Computed values

When CoRu4Ir [Amm2] is calculated with r2SCAN (remark: metallic, and in good metals electrons carry most of the heat), the Pugh ratio (K/G) is 1.86, the longitudinal wave speed cL is 6.28 km/s, the transverse wave speed cT is 3.51 km/s, the average sound speed v_avg is 3.91 km/s, the characteristic Debye temperature Θ is 492 K and the theoretical minimum κL is 1.3 W m-1 K-1.
When tetragonal Ce2La2O5Se2 [I4/mmm, No. 139] is calculated with HSE06, the computed direct gap Eg^dir is 1.64 eV, the computed SOC-corrected band gap is 1.40 eV and the computed smallest same-k valence-to-conduction gap with SOC is 1.40 eV.
We ran r2SCAN on Nb3Fe7CoAl [P3m1] and found that its G is 85.2 GPa, its E is 220 GPa, its transverse contraction ratio is 0.29, its volumetric mass density is 7.83 g/cm^3, its bulk modulus −V(∂P/∂V) is 174 GPa and its A^U is 0.10.
We ran HSE06 on K2SrZn3F12 [R-3m] and found that its computed bandgap energy is 0.00 eV.
When orthorhombic Cl5HHgRb2 [Cmc2_1, No. 36] is calculated with r²SCAN+rVV10, the ⟨q_Bader⟩(Rb) is 0.86 e, the ⟨q_Bader⟩(Hg) is 0.93 e, the ⟨q_Bader⟩(H) is 0.40 e and the ⟨q_Bader⟩(Cl) is -0.61 e.
We ran r2SCAN on tetragonal Fe4MgRh5 [P4/mmm, No. 123] and found that its color coordinate L* is 81, its CIELAB a* is 0.00, its b* is -1 and its colour coordinate C* (CIELAB) is 1.
When hexagonal PtRhSn2Zn3 [P6_3/mmc, No. 194] is calculated with r2SCAN, the bulk modulus is 125 GPa.
We ran r2SCAN on rhombohedral Ca2InPd3 [R-3m, No. 166] and found that its plasma frequency is 4.38 eV, its square root of the mean-square Fermi velocity is 5.83 ×10⁵ m/s, its bulk resistivity × electron mean free path is 15.8 ×10⁻¹⁶ Ω m², its smallest intraband plasma frequency is 3.88 eV, its max. plasma freq. is 5.25 eV and its ρλ product along the best axis is 11.6 ×10⁻¹⁶ Ω m².
We ran r2SCAN on Ba3YB24 [P4/mmm] and found that its resistivity × MFP, worst axis is 135 ×10⁻¹⁶ Ω m².
When cubic AsILi6O5 [F-43m, No. 216] is calculated with HSE06, the computed bandgap energy is 5.34 eV.
We ran r²SCAN+rVV10 on orthorhombic Ge2Sb2Sr5 [Cmce, No. 64] and found that its total magnetic moment per atom is 0.00 μB/atom.
When monoclinic Cl2F4Rb2Tc [C2/m, No. 12] is calculated with r2SCAN, the formation energy from the elements is -2.43 eV atom⁻¹.
When orthorhombic BaBiP [Cmcm, No. 63] is calculated with r²SCAN+rVV10, the hyperbolic bandwidth is 2.24 eV and the mean imaginary dielectric constant ε₂ due to interband transitions at wavelengths of 800 to 2500 nm is 13.
When rhombohedral F6LiPd [R-3, No. 148] is calculated with r2SCAN, the total magnetic moment per atom is 0.12 μB/atom.
We ran r2SCAN on cubic AgCu7 [Fm-3m, No. 225] and found that its Cu 3d orbital occupancy per atom is 9.8, its DOS-weighted average of E − EF over occupied Cu 3d states is -2.88 eV, its Ag 4d orbital occupancy per atom is 9.8 and its DOS-weighted average of E − EF over occupied Ag 4d states is -5.66 eV.
We ran r2SCAN on monoclinic Ag2F6GaLi [P2_1/c, No. 14] and found that its ⟨q_Bader⟩(Li) is 0.93 e, its ⟨q_Bader⟩(Ag) is 0.81 e, its ⟨q_Bader⟩(Ga) is 2.19 e and its ⟨q_Bader⟩(F) is -0.79 e.
When tetragonal CsF2 [I4/mmm, No. 139] is calculated with r2SCAN, the hole effective mass in the ab plane is 28 m_e and the c-axis hole effective mass is 9.5 m_e.
We ran r²SCAN+rVV10 shifted to the HSE06 gap on cubic CdSe [F-43m, No. 216] and found that its direct absorption coefficient at 589 nm is 5.6 per μm and its ideal PCE at 0.5 μm absorber thickness (direct transitions only) is 30.4 %.
We ran r2SCAN on Y5Cu3 [P-1] and found that its total magnetic moment per atom is 0.06 μB/atom.
We ran r2SCAN on YMg4S5 [I4/mmm] and found that its C11 is 156 GPa, its C12 is 51.9 GPa, its C13 is 37.2 GPa, its C33 is 150 GPa, its C44 is 28.2 GPa and its C66 is 70.0 GPa.
When hexagonal AlPd3Zr2 [P6_3/mmc, No. 194] is calculated with r2SCAN, the resistivity × MFP, worst axis is 22.4 ×10⁻¹⁶ Ω m² and the spin polarization P of the electric current is -22 %.
We ran r²SCAN shifted to the HSE06 gap on tetragonal O25Ta9V [I-4, No. 82] and found that its direct absorption onset at α = 1 μm⁻¹ is 4.51 eV, its computed excess of the optical onset over the energy gap is 0.44 eV, its direct absorption onset at α = 10 μm⁻¹ is 4.80 eV, its direct absorption coefficient at 589 nm is 0.00 per μm and its ideal PCE at 0.5 μm absorber thickness (direct transitions only) is 0.0 %.
When Zr5Si3B [P63/mcm] is calculated with r2SCAN, the small-sphere absorption in water over the 400–700 nm range is 11 μm²/μm³ and the small-sphere absorption in water over the 700–1350 nm range is 6.1 μm²/μm³.
When orthorhombic AuCa4Pd3 [Pmm2, No. 25] is calculated with r2SCAN, the mean Bader basin volume V_Bader of Ca is 14.6 Å³, the mean Bader basin volume V_Bader of Pd is 32.4 Å³ and the mean Bader basin volume V_Bader of Au is 34.1 Å³.
When CaPt2Al [Pmmn] is calculated with r2SCAN, the shortest Pt–Al bond length is 2.53 angstrom and the shortest Ca–Pt bond length is 3.09 angstrom.
When monoclinic CMn2Si2Sr2 [C2/m, No. 12] is calculated with r2SCAN, the C11 is 153 GPa, the C12 is 20.1 GPa, the C13 is 29.7 GPa, the C22 is 136 GPa, the C23 is 36.2 GPa and the C33 is 121 GPa.
When rhombohedral Be2F8K2Sn [R-3m, No. 166] is calculated with r²SCAN + spin-orbit coupling, the valence-band spin splitting is 0.00 meV, the linear-in-k valence-band spin-splitting parameter is 0.00 eV Å, the conduction-electron spin splitting is 0.00 meV and the conduction-band spin-splitting coefficient α is 0.00 eV Å.
When Zr4CoBi [P21/m] is calculated with r2SCAN, the Zr 4d orbital occupancy per atom is 3.1, the DOS-weighted average of E − EF over occupied Zr 4d states is -1.82 eV, the Co 3d orbital occupancy per atom is 7.8, the DOS-weighted average of E − EF over occupied Co 3d states is -2.35 eV, the Bi 6s orbital occupancy per atom is 1.6 and the DOS-weighted average of E − EF over occupied Bi 6s states is -11.63 eV.
We ran r2SCAN on orthorhombic Al10CaIr2 [Cmcm, No. 63] and found that its Ir 5d orbital occupancy per atom is 8.2, its DOS-weighted average of E − EF over occupied Ir 5d states is -4.02 eV, its Al 3p orbital occupancy per atom is 2.2 and its DOS-weighted average of E − EF over occupied Al 3p states is -4.41 eV.
When monoclinic BaI4Pb [C2/m, No. 12] is calculated with r²SCAN+rVV10, the ⟨q_Bader⟩(Ba) is 1.49 e, the ⟨q_Bader⟩(Pb) is 1.02 e and the ⟨q_Bader⟩(I) is -0.63 e.
When monoclinic I4MnNa [C2/m, No. 12] is calculated with r²SCAN+U+rVV10, the unsigned quadrupole coupling constant (QCC) of Mn is 11.0 MHz and the highest Mn NQR frequency is 3.22 MHz.
We ran r2SCAN on hexagonal Mn3SiW2 [P6_3/mmc, No. 194] and found that its mean Bader basin volume V_Bader of W is 15.7 Å³, its mean Bader basin volume V_Bader of Mn is 10.6 Å³ and its mean Bader basin volume V_Bader of Si is 12.9 Å³.